DFT results

the gas-phase silylation WF6 + SiH2Cl2 → W(SiHCl2)F5 + HF by ωB97M-V//ωB97X-D3(BJ) (remark: not checked against measurements) => ΔH_rxn at 298 K 158.4 kJ/mol, reaction Gibbs free energy (T = 100 °C, p = 1 bar) 159.4 kJ/mol, reaction Gibbs free energy (T = 200 °C, p = 1 bar) 160.6 kJ/mol, reaction Gibbs free energy (T = 300 °C, p = 1 bar) 161.8 kJ/mol, reaction Gibbs free energy (T = 400 °C, p = 1 bar) 163.0 kJ/mol
the gas-phase ligand exchange IrF6 + SiH3N(CH3)2 → Ir(N(CH3)2)F5 + SiH3F by PW6B95-D3(BJ)//ωB97X-D3(BJ) (remark: not checked against measurements; spin-contaminated; strong spin-orbit coupling is left out) => ΔH_rxn at 298 K -264.8 kJ/mol
gas-phase protolytic ligand exchange between ScCl3 and HN(CH3)2 forming Sc(N(CH3)2)Cl2 and HCl by CCSD(T)//ωB97X-D3(BJ) (remark: the same calculation in ωB97M-V missed its lab check on transition metals' reaction enthalpies) => ΔH_rxn at 298 K 76.7 kJ/mol
gas-phase protolysis Pt(acac)2 + CH3OH → Pt(CH3O)(acac) + Hacac, Hacac: acetylacetone (enol), acac: acetylacetonate by r2SCAN-D4//ωB97X-D3(BJ) (remark: the same calculation in ωB97M-V missed its lab check on transition metals' reaction enthalpies) => ΔH_rxn at 298 K 195.2 kJ/mol
the gas-phase reaction Al(C2H5)Cl2 → Al(C2H5)Cl + Cl by r2SCAN-D4//PBE0-D3(BJ) (remark: not checked against measurements) => enthalpy of reaction at 298 K 487.9 kJ/mol
the gas-phase ligand exchange Ni(CH2CHCH2)2 + AlH3 → NiH(CH2CHCH2) + AlH2(CH2CHCH2) by ωB97M-V//ωB97X-D3(BJ) (remark: not checked against measurements) => ΔH_rxn at 298 K 109.4 kJ/mol, reaction Gibbs free energy (T = 100 °C, p = 1 bar) 90.8 kJ/mol, reaction Gibbs free energy (T = 200 °C, p = 1 bar) 85.7 kJ/mol, reaction Gibbs free energy (T = 300 °C, p = 1 bar) 80.5 kJ/mol, reaction Gibbs free energy (T = 400 °C, p = 1 bar) 75.4 kJ/mol
gas-phase reaction Ti(NEtMe)(OMe)3 → Ti(NHMe)(OMe)3 + C2H4 by PBE0-D3(BJ) (remark: not checked against measurements) => enthalpy of reaction at 298 K 98.2 kJ/mol, reaction entropy change at 298 K, 1 bar 172 J/(mol K)
homogeneous gas-phase protolytic reaction between GeH4 and HI producing GeH3I and H2 by PBE0-D3(BJ)//ωB97X-D3(BJ) => ΔH_rxn at 298 K -64.6 kJ/mol
gas-phase reaction GeMe3(NHMe) → GeHMe3 + HN=CH2 by r2SCAN-D4//PBE0-D3(BJ) (remark: not checked against measurements) => enthalpy of reaction at 298 K 120.5 kJ/mol
gas-phase reaction PH2(OMe) → PH + MeOH by CCSD(T)//PBE0-D3(BJ) (remark: not checked against measurements) => enthalpy of reaction at 298 K 212.2 kJ/mol
gas-phase reaction cyclo[CH2CH2CH2CH2CHCH] → cyclo[CH2CH2CH2CHCHCH] + H by r2SCAN+rVV10//PBE0-D3(BJ) (remark: not checked against measurements) => enthalpy of reaction at 298 K 320.9 kJ/mol
gas-phase reaction Mo(acac)3 → Mo(acac)2(CH3) + CH3C(O)CHCO, acac: acetylacetonate by ωB97M(2)//PBE0-D3(BJ) (remark: not checked against measurements) => enthalpy of reaction at 298 K 318.0 kJ/mol